DFT (PBEsol) run on uncovered (111) face of rhodium, band of the skeletal bend at CH bonded to two C and Ru (mixed with the antisymmetric Ru-C stretch of CH bonded to two C and Ru; the lower in wavenumber of 2 such; 2 modes per cell) at the reacting site after the step RuCp2 → Ru(C5H5)* + C5H5*, simulation cell of 1.0 nm² (remark: such values missed their lab check in r2SCAN+rVV10; the product may have lower forms) finished: harmonic freq. (intensity-weighted avg.) = 559 1/cm
r2SCAN+rVV10 run on 180° domain wall on (110) in polar orthorhombic (Pca21) Hf0.75Zr0.25O2, a twin that exchanges a and b, by the operation (b,-a,-c), cations ordered with one Zr in each 12-atom cell finished: mean Hf bond length inside a domain = 2.144 Å, mean Zr bond length inside a domain = 2.159 Å, Hf mean bond length (domain wall) = 2.159 Å, Zr mean bond length (domain wall) = 2.237 Å, d_mean(Hf) at the domain-wall-motion transition state = 2.174 Å, d_mean(Zr) at the domain-wall-motion transition state = 2.232 Å
DFT (PBEsol) run on Q³ α-cristobalite SiO2(101) surface (4.9 SiOH nm⁻²), band of the O-H stretch of hydrogen-bonded OH bonded to Si (one mode per cell) at the reacting site before the step O-HfCl3* + H2S → O-HfCl2(SH)* + HCl (earlier: HfCl4 binds at O-H and loses Cl as HCl), simulation cell of 1.6 nm² (remark: such values missed their lab check in r2SCAN+rVV10) finished: vibrational frequency in the harmonic approximation = 3441 1/cm
HISS run on Si, S_Si-S_Si complex, total magnetic moment 0 μB for q = +2 and 1 μB for q = +1 (remark: this method missed its lab check) finished: transition level ε(+/2+) measured from the VBM = 1.07 eV, transition level ε(+/2+) measured down from the CBM = 0.35 eV